{"formula": "Zn4SeS3", "sg": "P-43m", "case": "I on Se's site, an ordered alloy", "xc": "DD-RSH-CAM", "shortest I–Zn separation, defect charge +1 [Å]": 2.70, "I dopant offset from the lattice site at q = +1 [Å]": 0.00, "shortest I–Zn separation, defect charge -1 [Å]": 2.67, "I dopant offset from the lattice site at q = -1 [Å]": 0.18}